lone Zn ad-atom on W(211) | transition-state theory on RPBE with PBEsol's prefactor (remark: the same calculation in r2SCAN+rVV10 missed its lab check on barriers) | k_hop,2 per path, second-easiest direction (T = 25 °C): 9.0 s⁻¹ | k_hop,2 per path, second-easiest direction (T = 100 °C): 2000 s⁻¹ | k_hop,2 per path, second-easiest direction (T = 250 °C): 960000 s⁻¹ | k_hop,2 per path, second-easiest direction (T = 400 °C): 2.9e+07 s⁻¹